Calculated properties

PBEsol predicts that ScInAl2N4 [P3m1] has a lattice parameter along the a axis of 3.308 Å, a unit-cell parameter c of 10.65 Å, a calculated density of 4.439 g cm⁻³, a ⟨d<sub>NN</sub>⟩ of 1.948 Å, a minimum distance from In to its nearest neighbors of 2.084 Å and a longest In–neighbour distance in the first coordination sphere of 2.198 Å.
r2SCAN gives Hf<sub>3</sub>Zr<sub>3</sub>GeSi<sub>2</sub> [No. 189] (+0.5% (11-20) biaxial strain) a lattice parameter along the a axis of 7.402 Å, a unit-cell parameter c of 3.752 Å, a calculated density of 8.788 g cm⁻³, a ⟨d<sub>NN</sub>⟩ of 2.782 Å, a minimum distance from Si to its nearest neighbors of 2.764 Å and a longest Si–neighbour distance in the first coordination sphere of 2.933 Å.
PBEsol predicts that Pd<sub>3</sub>Au<sub>4</sub> [No. 71] has a lattice parameter along the a axis of 2.833 Å, a b-axis lattice constant of 3.947 Å, a unit-cell parameter c of 19.86 Å, a calculated density of 16.55 g cm⁻³ and a ⟨d<sub>NN</sub>⟩ of 2.808 Å.
PBEsol gives holmium polonide [No. 139] (+1% (001) biaxial strain) a lattice parameter along the a axis of 4.521 Å, a unit-cell parameter c of 6.405 Å, a calculated density of 9.487 g cm⁻³, a ⟨d<sub>NN</sub>⟩ of 3.179 Å and a minimum distance from Ho to its nearest neighbors of 3.179 Å.